Simulation summary

Ta in place of Hf paired with N in place of O at the 180° domain wall on (100) in polar orthorhombic (Pca21) HfO2 (with the tetragonal pattern reversed and the polar layers in register, charge 0, defect at (0, 0, 0) and (0.25, -0.25, 0.25) of the non-polar parent's cell, 3-fold O site, one defect per 51 Å² of wall, wall moving with oxygen crossing the cation plane) was studied in LDA on r2SCAN+rVV10 geometries (remark: not checked against measurements; the wall slides freely from some places), where its overall barrier to wall passage through the defect, lower-barrier direction equals 0.317 eV and its highest overall energy barrier for domain-wall motion past the defect in the harder direction equals 0.341 eV.